First-principles data

| formula | space group | system | method | result |
|---|---|---|---|---|
| orthorhombic CuMnO4V | Cmcm, no. 63 | temperature: 300, grain: 50 | Boltzmann equation in PET-OMat, on a structure that the potential relaxed and DFT didn't | mode-averaged relative phonon linewidth ⟨Γ/ω⟩ (MLFF + BTE, 300 K) 25.16 % |
| hexagonal BiCSc2 | P6_3/mmc, no. 194 | - | r2SCAN | crystal density 6.86 g/cm3; signed distance to the hull of all other phases (positive above) -41 meV/atom; cohesive energy 5.27 eV per atom; electronic DOS g(E_F) 0.28 per eV per atom |
| orthorhombic Ag2CdGeS4 | Pna2_1, no. 33 | - | r2SCAN | κ_ph ∥ c (300 K, BTE, r2SCAN) 0.53 W/(m K) |
| calciotantite (CaO11Ta4) | - | (11-22)-oriented surface | r2SCAN | specific surface energy 1.3 J m⁻² |
| Ti5ZnGa3 | P63/mcm | - | r2SCAN | spin polarization P of the electric current (P < 0 for minority spin) 0.00 %; minimum directional plasma frequency 1.35 eV; maximum directional plasma frequency ω_p,max 2.84 eV; ρλ figure of merit 26.7 10⁻¹⁶ Ω m²; ρλ along the best axis 14.2 10⁻¹⁶ Ω m²; worst-axis ρλ product 48.0 10⁻¹⁶ Ω m² |
| orthorhombic AuIn2Na | Cmcm, no. 63 | - | the Boltzmann equation for a metal (r2SCAN, scaled by Ziman's formula, with PBEsol's spin-orbit correction) | electrical resistivity due to phonon scattering at 77 K in the Ziman approximation, using r2SCAN with any correction for spin-orbit interaction 4.17 μΩ·cm |
| orthorhombic BrF3 (bromine trifluoride) | Cmc2_1, no. 36 | (110)-oriented surface | r2SCAN+rVV10 | specific surface energy 0.1 J m⁻² |
| monoclinic Te4Ti2V | C2/m, no. 12 | - | r2SCAN+rVV10 | crystal density 6.36 g/cm3; signed distance to the hull of all other phases (positive above) -16 meV/atom; cohesive energy 4.36 eV per atom; electronic DOS g(E_F) 0.21 per eV per atom |
| monoclinic AgGaMgTe3 | Cm, no. 8 | temperature: 600, bands: hse06, doping: 19 | r2SCAN's bands fitted to HSE06's (with spin-orbit coupling) | band gap (+) or band overlap (−) of the band structure used, in HSE06 with SOC 0.97 eV |
| orthorhombic Cu4HoNi | Cmmm, no. 65 | (221)-oriented surface, spin-unpolarized | r2SCAN | specific surface energy 1.7 J m⁻² |
| monoclinic Ag2CuO4Ru | P2/m, no. 10 | double counting: following, kelvin: 600 | r2SCAN+DMFT at 600 K | relative DMFT spectral weight of the magnetic ions at the poorer gap edge (taken as 0 for no gap or a gap set by a wide band) 0.00 % |
| monoclinic BaMn2O4 | P2_1/c, no. 14 | - | r2SCAN+U | B_0 90 GPa |